alpha-MgO$_{4}$S, at 2.5 gigapascals by GGA-PBEsol => Voigt–Reuss–Hill shear modulus 55.69 GPa, isotropic Young's modulus in the Voigt–Reuss–Hill (VRH) scheme 136.7 GPa, Poisson's ratio (Voigt–Reuss–Hill average) 0.227, longitudinal wave velocity of the polycrystalline aggregate 7.140 km/s, v$_{t}$ (polycrystal) 4.242 km/s
LaP$_{2}$Sc (P4/mmm, no. 123) by r²SCAN => N(E) within ~0.2 eV of E$_{F}$ 0.077 states/eV per atom
Ge$_{2}$S$_{7}$Sc$_{2}$ (C2/m, no. 12) by optB86b-vdW => computed VBM–CBM gap 0.53 eV
H$_{6}$NaRuY (F-43m, no. 216) by r²SCAN => lowest zone-center optical phonon frequency (negative if imaginary) 169.4 1/cm, average high-frequency dielectric constant 4.897, n$_{avg}$ (long-wavelength limit, mean over directions) 2.213, Δn (n$_{e}$ − n$_{o}$) 0.000